| crystal | system | method | remark | result |
|---|---|---|---|---|
| α-cristobalite SiO2(101) with 4.9 single silanols per nm² | reaction O-GaMe2* + Me2NNH2 → O-GaMe(NHNMe2)* + CH4 (co-reactant's ligand exchange; following O-H* + GaMe3 → O-GaMe2* + CH4; the grafted Ga is bonded to one O and one OH of the surface), 1.63 nm² cell | r2SCAN+rVV10 | - | lower bound on the magnitude of the unstable-mode frequency at the transition state 851 1/cm |
| dimerized Ge(100)-(2×1) with one OH at the same end of every dimer in the row and one H at the opposite end | etch step (*Ge)2(*GeH)Ge(OH) + HF(g) + H2O(g) → (*Ge)2GeF(OH) + *GeH2 + H2O(g) (HF breaking the Ge-Ge dimer bond, with H2O as the proton's relay), at the Ge that starts bonded to O at 1.80, Ge at 2.44, Ge at 2.45 and Ge at 2.51 Å, whose 2.51 Å bond breaks, 1.28 nm² cell | r2SCAN+rVV10 | so low a frequency is only rough | lower bound on the wavenumber of the unstable (imaginary) mode at the TS 101 1/cm |
| Si0.5Ge0.5(100)-(2×1), with one H on each dimer atom | etch step (*Ge)(*Si)(*SiH)Ge(OH) + H2O(g) + H2O(g) → (*Ge)(*Si)Ge(OH)2 + *SiH2 + H2O(g) (H2O breaking the Ge-Si dimer bond, with a second H2O as the proton's relay), at the Ge that starts bonded to O at 1.81, Si at 2.40, Si at 2.48 and Ge at 2.45 Å, whose 2.48 Å bond breaks, 1.22 nm² cell | r2SCAN+rVV10 | one random arrangement of the alloy; the saddle covers only part of the step; so low a frequency is only rough | lower bound on the wavenumber of the unstable (imaginary) mode at the TS 94 1/cm |
| hydroxylated wz-ZnO(0001) with 5.6 bridging OH per nm² | etch step *Zn + *OH + HF(g) + H2O(g) → *Zn-F + H2O(g) + H2O(g) (HF turning OH into H2O, with H2O as the proton's relay), 1.08 nm² cell | r2SCAN+rVV10 | other bonds change too; the polar slab has an unscreened field; the saddle covers only a later part of the step; so low a frequency is only rough | lower bound on the wavenumber of the unstable (imaginary) mode at the TS 111 1/cm |
| bare bixbyite In2O3(111) | etch step CCl4(g) → CCl3 (near the surface, with no covalent bond to it) + Cl (on 2 In), where the CCl3 is held as a cation (CCl4 breaking its C-Cl bond), 1.78 nm² cell | r2SCAN+rVV10 | so low a frequency is only rough | lower bound on the wavenumber of the unstable (imaginary) mode at the TS 132 1/cm |